Computed values

orthorhombic NiPtRhOs (space group Pmmm, orthorhombic) / OFR2 / density of states within about 0.2 eV of the Fermi level 1.419 states/eV per atom / mean Fermi velocity 3.203 10⁵ m/s